Calculated properties

When interstitial Ta in InAl3P4 [P-43m] (an ordered alloy) is calculated with r2SCAN with HSE06 band edges (remark: a lower state may be missing), the zero phonon line (hole capture at charge +1) is 1.26 eV, the relaxation energy (hole capture at charge +1) is 0.18 eV, the mean phonon energy (hole capture at charge +1) is 38 meV, the lower bound on the Huang Rhys factor (hole capture at charge +1) is 4.8, the classical barrier to nonradiative capture (hole capture at charge +1) is 1.60 eV and the emission width at 300 K (hole capture at charge +1) is 0.25 eV. When Ce-doped Zn2SnO4 (P4122), 6.25% Ce_Zn, 1.5×10²¹ cm⁻³ (ordered array of neutral impurities, 4 nearest-neighbor O, pure host's r2SCAN lattice, local symmetry 2, spin-orbit coupling neglected) is calculated with r2SCAN (remark: the same calculation in HSE06 missed its lab check), the optical effective mass along c (undoped host with as many electrons in rigid bands) is 0.465 m_e and the optical effective mass perpendicular to c (undoped host with as many electrons in rigid bands) is 0.474 m_e. We ran HSE06 on interstitial H in amorphous In-Si-Zn-O with an In:Si:Zn atomic ratio of 3:1:2 (145-atom model no. 1, E_F = E_CBM, chemical potential from ½H2) (remark: a learned potential made the glass; the activation energy is too high, to judge by measurements on In-Ga-Zn oxides) and found that its lowest formation energy plus long-range migration barrier (charge +1) is 0.22 eV. When the lutetium–mercury neutral-atom pair in isolation (lowest-energy electronic state found) is calculated with scalar-relativistic r2SCAN, the highest occupied orbital energy (0.45 Å apart) is -3.64 eV, the highest occupied orbital energy (0.5 Å apart) is -2.79 eV, the highest occupied orbital energy (0.6 Å apart) is -3.91 eV, the highest occupied orbital energy (0.7 Å apart) is -3.91 eV, the highest occupied orbital energy (0.8 Å apart) is -3.92 eV and the highest occupied orbital energy (0.9 Å apart) is -3.82 eV. We ran r2SCAN on HSE06 geometries on the Ga_Al–Ge_Al pair in α-aluminum oxide [R-3c] (charge 0, spin 1/2, about C3 symmetry, nucleus: Al with 6 O at 1.84 to 1.99 Å, 3.47 Å from the atom with the most spin, mean of 3 alike) (remark: this charge is never the stable one; the isotropic part lacks core polarization) and found that its isotropic ²⁷Al hyperfine coupling a is 3.63 MHz and its axial ²⁷Al hyperfine coupling b (A∥ = a + 2b) is 0.71 MHz. We ran DLPNO-CCSD(T)/CBS//B3LYP-D4 plus ωB97M-V/SMD solvation on the aqueous cleavage of the Si-Si bond of Si(SiH3)F2-SiH3 (a cluster model of silicon) by F⁻ (1 further explicit water, etchant at 1 mol/L, associative path) (remark: this method missed its lab check; no saddle was found, so a constrained structure stands in for it; with so few waters the separated reactants lie too high, so the etchant seems too reactive) and found that its Gibbs energy of the third transition state relative to the separated reactants (Si-O forms and H transfer, 25 °C) is 10.8 kJ/mol. When the Pd_As defect in monoclinic arsenic selenide (4e Wyckoff site, 3 Se neighbours, mean distance 2.42 Å) is calculated with r2SCAN+rVV10 (remark: this charge state isn't settled), the distance from the Pd atom to its nearest neighbour, Se (charge -1) is 2.47 Å and the displacement of the Pd atom from the lattice site (charge -1) is 0.39 Å. We ran r2SCAN on the Va_S–Va_W pair in 2H-tungsten disulfide [P6_3/mmc] (2H polytype, at the measured lattice, charge -2, atom: S with 2 W at 2.34 to 2.38 Å, 2.4 Å from the defect) (remark: the ground state's spin is unsure) and found that its Bader charge of S (ground state) is -0.66 e and its change in the Bader charge of S (from the perfect crystal) is 0.02 e. When the W_Hf substitutional defect near the interface of amorphous HfO2 on 1L WS2 (5.7 Å from interface 1 in a-HfO2, coordinated by 6 O) is calculated with HSE06+D3(BJ) (remark: one site in one model; this method missed its lab check), the transition level above valence band of monolayer WS2 (+2/+1) is 1.62 eV, the transition level below conduction band of monolayer WS2 (+2/+1) is 0.45 eV, the transition level above valence band of amorphous HfO2 (+2/+1) is 2.92 eV and the transition level below conduction band of amorphous HfO2 (+2/+1) is 2.64 eV. When an O atom (of a hydroxyl; neighbours Zn at 1.93 Å (which has 5 O), In at 2.08 Å (6 O); H at 0.996 Å; 1.0 Å from the defect) at interstitial H (charge +1; as a hydroxyl; nearest metals In at 2.6 Å, In at 2.6 Å, Zn at 2.7 Å, In at 2.8 Å and In at 3.3 Å) in amorphous multicomponent oxide with In, Ga and Zn cations in a mole ratio of 10:1:1 is calculated with r2SCAN ΔSCF (remark: a learned potential made the glass; without the cell's charged background, about 0.2 eV higher per unit of positive charge), the core-level O 1s binding-energy shift (relative to its element's mean in the defect-free film) is 0.90 eV. We ran optB88-vdW//rev-vdW-DF2 on the reaction Cu(acac)2(g) + 2/3 CH3CH(CH3)OH(g) → Cu(s) + 2 CH3C(CH3)O(g) + 2 CH2CO(g) + C2H2(g) + 2/3 H2O(g) (acac: acetylacetonate) (remark: this method missed its lab check, putting depositions too far uphill) and found that its electronic reaction energy is 4.68 eV, its reaction free energy with each gas at 1 bar (200 °C) is 0.94 eV, its reaction free energy with each gas at 1 bar (300 °C) is 0.26 eV and its reaction free energy with each gas at 1 bar (400 °C) is -0.43 eV. When the Al_Si–Si_Hf pair in hafnon (hafnium silicate) (charge 0, spin 1/2, about C1 symmetry, nucleus: Al with 4 O at 1.73 to 1.87 Å, part of the defect, 1.87 Å from the atom with the most spin) is calculated with PBEsol on HSE06 geometries (remark: a lower, rearranged state exists), the net spin on the atom (in its Voronoi cell) is 0.000 electrons. We ran r2SCAN on HSE06 geometries on the Cd_Ga–Li_i pair in wurtzite gallium nitride [P6_3mc] (charge +1, spin 1/2, about Cs symmetry, nucleus: N with 4 Ga at 1.94 to 1.95 Å, 2.98 Å from the atom with the most spin, mean of 2 alike) and found that its quadrupole coupling eQVzz/h of ¹⁴N is 0.30 MHz and its net spin on the atom (in its Voronoi cell) is 0.053 electrons. We ran r2SCAN+rVV10 on the band of the C-H stretch of CH bonded to two C and two Mo (4 modes per cell) at the reacting site after the step RuCp2 → Ru(C5H5)* + C5H5* on bare Mo(110) (1.1 nm² cell) (remark: not checked against measurements; the product may have lower forms) and found that its infrared intensity (per cell, field normal to the surface) is 0.6 km/mol. When SiH3N(CH3)2 adsorbed on Si-terminated NbSi2(10-12) precovered with 13.7 Si per nm² (1.53 nm² cell) is calculated with rev-vdW-DF2 (remark: the surface itself rearranges; the layer has a lower arrangement that the search missed), the net Bader charge on the adsorbate is -0.03 e, the work function change on adsorption is -1.04 eV and the highest harmonic wavenumber of the adsorbate is 3030 cm-1. When a Ga atom (bonded to 5 O; 3.01 Å from the defect) at interstitial H (charge -1; as H on metal; nearest metals In at 1.8 Å, In at 1.9 Å, Ga at 2.6 Å, Ga at 3.0 Å and Ga at 3.1 Å) in amorphous In-Ga mixed oxide with a molar In-to-Ga ratio of 1:2 is calculated with r2SCAN (remark: such values missed their lab check; a learned potential made the glass; usually not the lowest form at this charge; includes a lasting rearrangement of the glass), the quadrupole coupling C_Q of ⁷¹Ga is 7.4 MHz and the field-gradient asymmetry η is 0.69. We ran PBE0-D3(BJ)/SMD//B3LYP-D4 on the aqueous cleavage of the Si-Sb bond of SiH2(OH)-SbH2 (a cluster model of antimony-doped silicon) by water (helped by H3PO4) (3 further explicit waters, etchant at 1 mol/L, direct path with no adduct) (remark: this method missed its lab check) and found that its Gibbs energy of the reactant complex relative to the separated reactants (25 °C) is 18.1 kJ/mol, its Gibbs energy of the first transition state relative to the separated reactants (Si-O forms, Si-Sb breaks and H transfer, 25 °C) is 70.1 kJ/mol, its Gibbs energy of the intermediate relative to the separated reactants (with the bond broken and a new group on the center, 25 °C) is 50.5 kJ/mol, its Gibbs energy of the second transition state relative to the separated reactants (H transfer, 25 °C) is 56.2 kJ/mol and its Gibbs energy of the product complex relative to the separated reactants (25 °C) is -41.4 kJ/mol. When wurtzite-type GaN with magnesium substituted on 16.7% and titanium on 16.7% of the cation sites ((0001)-oriented film at +2% epitaxial strain, biaxial, one Ga32Mg8Ti8N48 special quasirandom structure, uniform switching through the hexagonal layered (h-BN-type) phase) is calculated with HSE06 on r2SCAN+rVV10 geometries, the theoretical band gap (at the transition state) is 2.08 eV. We ran LAK ΔSCF on r2SCAN geometries on a Ga atom (with a share of the trapped electrons; neighbours O at 1.86, 1.90 and 1.94 Å; nearest metal Ga at 2.46 Å; 1.56 Å from the defect) at an O vacancy (charge 0; the missing O was bonded to 3 Ga and 1 Zn; nearest metals Ga at 1.6 Å, Ga at 1.8 Å, Ga at 2.1 Å, Zn at 2.7 Å and Ga at 3.5 Å) in amorphous Ga-Zn mixed oxide with a molar Ga-to-Zn ratio of 5:1 (remark: not checked against measurements; a learned potential made the glass) and found that its core-level Ga 2p binding-energy shift (relative to its element's mean in the defect-free film) is -0.44 eV. When the Al-containing Σ7 (0001) CSL twist boundary in hcp Ru (solute coverage 0.75 atoms/nm²) is calculated with r2SCAN (remark: this method missed its lab check), the segregation energy from its most stable site in bulk Ru (negative if bound) (most stable site) is -0.57 eV. We ran DD-PBE0 on HSE06 geometries on the Mo_In defect in bixbyite indium(III) oxide [Ia-3] (charge +2, spin 1/2, on the In site with 6 O at a mean 2.19 Å, about C2 symmetry, nucleus: In with 6 O at 2.16 to 2.31 Å, 3.82 Å from the atom with the most spin, mean of 2 alike) (remark: rough, as it's sensitive to the k-mesh; the isotropic part lacks core polarization) and found that its isotropic ¹¹⁵In hyperfine coupling a is 8.61 MHz and its axial ¹¹⁵In hyperfine coupling b (A∥ = a + 2b) is 0.66 MHz. When an O atom (bonded to 2 In and 2 Zn; 3.08 Å from the defect) at an O vacancy holding one H (charge -1; as H on metal; the missing O was bonded to 3 In and 1 Zn; nearest metals In at 1.8 Å, In at 2.3 Å, Zn at 2.7 Å, In at 3.7 Å and In at 3.8 Å) in amorphous In-Zn mixed oxide with a molar In-to-Zn ratio of 2:1 is calculated with HSE06 on r2SCAN geometries (remark: such values missed their lab check; a learned potential made the glass; it may ionize in a larger cell; metals trap two of the electrons, and in HSE06 such forms are almost never as stable as charge +1), the quadrupole coupling C_Q of ¹⁷O is 3.83 MHz. When the aqueous cleavage of the Zr-O bond of Zr(OH)3-OZr(OH)3 (a cluster model of ZrO2) by acid hydrolysis with H3O⁺ (no further explicit waters, etchant at 1 mol/L, hydrolysis) is calculated with ωB97M-V/SMD//B3LYP-D4 (remark: this method missed its lab check; includes the metal's uptake of water; the metal may hold too few waters; with so few waters the separated reactants lie too high, so the etchant seems too reactive; forms with a further bridge, which can be much lower, were left out), the electronic energy of the reactant complex relative to the separated reactants is -135.0 kJ/mol, the electronic energy of the transition state relative to the separated reactants (Zr-O breaks) is -67.6 kJ/mol and the electronic energy of the product complex relative to the separated reactants is -72.2 kJ/mol. We ran RPBE//rev-vdW-DF2 on the formation of SiH2CH3* and H* from SiH3CH3* on the Ni/Si-terminated NiSi(111) slab with CH2CHCH2 preadsorbed at a surface density of 1.7 nm⁻² (surface cell area 1.16 nm²) (remark: not checked against measurements) and found that its reaction energy (each species adsorbed separately) is -1.13 eV.